We ran r2SCAN on the (110) facet of NaCl-type plutonium monotelluride (4.3 Å thick layer) and found that its electronic density of states near the Fermi level (within about 0.2 eV) is 1.286 states/eV per atom, its spin polarization near the Fermi level is 99.99 % and its largest single-site spin moment (m_max) is 5.663 Bohr magnetons.